{"formula": "the gas-phase protolysis GeCl4 + PH3 → GeCl3PH2 + HCl", "xc": "CCSD(T)//ωB97X-D3(BJ)", "Δ_rH(298 K) [kJ/mol]": 25.6}
{"formula": "gas-phase ligand exchange between Mo(CH3)2Cl2 and Al(CH3)3 to form Mo(CH3)3Cl and Al(CH3)2Cl", "xc": "CCSD(T)//ωB97X-D3(BJ)", "remark": "not checked against measurements", "Δ_rH(298 K) [kJ/mol]": -27.1}
{"formula": "the gas-phase protolysis Sc(acac)3 + CH3OH → Sc(CH3O)(acac)2 + Hacac", "case": "Hacac: acetylacetone (enol), acac: acetylacetonate", "xc": "PBE0-D3(BJ)//ωB97X-D3(BJ)", "remark": "the same calculation in ωB97M-V missed its lab check on transition metals' reaction enthalpies", "Δ_rH(298 K) [kJ/mol]": 67.3}
{"formula": "gas-phase abstraction step Cu(iPr-AMD) + NH2 → Cu(CH3CH(CH2)NC(CH3)NCH(CH3)CH3) + NH3", "case": "iPr-amd: N,N'-diisopropylacetamidinate", "xc": "PBE0-D3(BJ)//ωB97X-D3(BJ)", "remark": "the same calculation in ωB97M-V missed its lab check on transition metals' reaction enthalpies", "Δ_rH(298 K) [kJ/mol]": -59.7}